amorphous InGaZnO_x (In/Ga/Zn molar ratio 1/1/2), O atom (neighbours Ga at 1.81 Å (which has 3 O), Zn at 1.99 Å (4 O), Zn at 2.11 Å (4 O), In at 2.30 Å (6 O); 3.06 Å from the defect) at an O vacancy (charge +1; the missing O was bonded to 1 In and 2 Ga; nearest metals Ga at 1.8 Å, Ga at 1.8 Å, In at 2.3 Å, Zn at 3.1 Å and Ga at 3.4 Å) by HSE06 on r2SCAN geometries (remark: not checked against measurements; a learned potential made the glass; this form is never the stable one in HSE06) → isotropic ¹⁷O hyperfine coupling -24.2 MHz, principal ¹⁷O hyperfine value (smallest in size) -15.4 MHz, principal ¹⁷O hyperfine value (middle in size) -15.5 MHz, principal ¹⁷O hyperfine value (largest in size) -41.7 MHz